bare Si(100), with buckled dimers (p(2×2)) versus amorphous Al2O3 with 7.2 OH per nm², initial uptake of SiH3Cl with no inhibitor, precursor at 10 Pa by transition-state theory on rev-vdW-DF2//r2SCAN+rVV10 (no better than guessing on published processes) (remark: this method missed its lab check on sticking probabilities; first steps on ideal surfaces, not a film's selectivity; one patch of a glass that a learned potential made; the slab has a lower form; this approach missed its lab check on selectivity; uptake on Al2O3 may be too high) -> number of orders of magnitude by which the uptake rate on bare Si exceeds that on Al2O3 at 400 °C 1.9, number of orders of magnitude by which the uptake rate on bare Si exceeds that on Al2O3 at 500 °C 1.6